- Nb$_{2}$N$_{3}$ in P-3m1: DFT-PBEsol a 3.006 Å, lattice parameter c 6.557 Å, calculated density 7.371 g/cm^3, mean NN distance 1.846 Å, shortest interatomic distance 1.374 Å
- CuPt-ordered In$_{0.5}$Ga$_{0.5}$As in R3m: DFT-PBEsol a 4.154 Å, lattice parameter c 20.46 Å
- Al$_{6}$PAs$_{4}$Sb in P3m1, Si on the As site (site 3 of 4), site fraction 1/16: DFT-PBE a 4.071 Å, lattice parameter c 20.13 Å, avg. dopant–NN distance (4 neighbors) 2.440 Å, ΔV$_{atom}$/V$_{atom}$ -0.121 %
- Zr3C2 in R-3c, N substituting for C, 25% N: DFT-r2SCAN a 5.724 Å, lattice parameter c 16.09 Å, avg. dopant–NN distance (6 neighbors) 2.311 Å, ΔV$_{atom}$/V$_{atom}$ -1.722 %
- In2Al2PSb3 in R3m: DFT-r2SCAN a 4.373 Å, lattice parameter c 43.22 Å
- ordered In$_{0.75}$Al$_{0.25}$P in I-42m: DFT-PBEsol a 5.768 Å, lattice parameter c 23.04 Å, calculated density 4.292 g/cm^3, mean NN distance 2.438 Å, average distance between In and its 4 nearest neighbours 2.538 Å
- PbHgS$_{2}$ in R3m: rev-vdW-DF2 a 4.087 Å, lattice parameter c 22.56 Å
- ordered Sn$_{0.2}$Si$_{0.8}$C in I-4: DFT-PBEsol a 7.089 Å, lattice parameter c 4.499 Å
- Li$_{2}$CrF$_{6}$ in P4$_{2}$/mnm, Fe on the Cr site, site fraction 1/4: DFT-PBEsol a 4.575 Å, lattice parameter c 8.878 Å, avg. dopant–NN distance (6 neighbors) 1.870 Å, ΔV$_{atom}$/V$_{atom}$ 0.313 %
- MoN in P63/mmc, C substituting for N, 1 in 16: DFT-r2SCAN a 2.854 Å, lattice parameter c 11.40 Å, avg. dopant–NN distance (6 neighbors) 2.157 Å, ΔV$_{atom}$/V$_{atom}$ 0.247 %
- PtSSe in C2/m: PBE+D3(BJ) a 11.53 Å, lattice parameter b 3.671 Å, lattice parameter c 6.343 Å
- 2H-TaS$_{2}$: PBE+D3(BJ) a 3.301 Å, lattice parameter c 12.03 Å, calculated density 7.171 g/cm^3, mean NN distance 2.467 Å, mean interlayer spacing ⟨d⟩ 6.014 Å; vs measured: a = 3.315 Å (2H), density = 6.86 g/cm³ (hexagonal)
- CdIn$_{2}$S$_{4}$ in I4$_{1}$/amd, P on the S site, site fraction 1/16: DFT-PBE a 7.783 Å, lattice parameter c 11.09 Å, avg. dopant–NN distance (4 neighbors) 2.621 Å, ΔV$_{atom}$/V$_{atom}$ 0.388 %
- ordered Si$_{2.5}$Ge$_{1.5}$C in Cm: DFT-PBEsol a 11.67 Å, lattice parameter b 3.525 Å, lattice parameter c 8.882 Å, calculated density 3.965 g/cm^3, mean NN distance 2.096 Å, angle between the a and c axes of the conventional cell 118.7 °
- AlBN$_{2}$ in P3m1, at a (0001) biaxial strain of -1%: DFT-PBEsol a 2.823 Å, lattice parameter c 4.686 Å
- pyrite-type IrO$_{2}$: DFT-r2SCAN a 4.881 Å, calculated density 12.81 g/cm^3, mean NN distance 1.997 Å, shortest interatomic distance 1.997 Å; vs measured: IrO2 (tetragonal, P42/mnm): density = 11.66 g/cm³